O$_{6}$Pb$_{2}$TiZr in #123 (under 2.5 GPa) was studied in PBEsol, where its volume per atom equals 13 Å3/atom. Ge$_{2}$N$_{8}$SiSn$_{3}$ in #6 (ε_[100] = -0.75%, uniaxial) was studied in PBE, where its E$_{strained}$ − E$_{unstrained}$ equals 0.349 meV per atom and its uniaxial normal stress (compression negative) equals -0.924 GPa. NaCuInS3 in Imm2 was studied in PBE+D4 (remark: doubtful: the cell isn't fully relaxed), where its electronic DOS in a window of about ±0.2 eV centered on the Fermi energy equals 0.411 states/eV per atom. NiSi$_{2}$Ti in #123 (biaxially strained by +1.5% in the (001) plane) was studied in PBEsol, where its electronic DOS in a window of about ±0.2 eV centered on the Fermi energy equals 0.471 states/eV per atom, its E$_{strained}$ − E$_{unstrained}$ equals 4.054 meV per atom and its mean in-plane stress σ$_{∥}$ (positive = tensile) equals 3.939 GPa.